DFT results

F_1 on Ir(110) / DFT (PBEsol) / shortest distance to an Ir atom at the most stable adsorption site 1.92 Å / adatom z coordinate at its ground-state site, with the clean surface's topmost atom at z = 0 1.91 Å / atoms-in-molecules (AIM) charge at the lowest-energy site -0.56 e / magnitude of the adatom's Hirshfeld magnetic moment (spin only) at the lowest-energy site 0.00 μ_B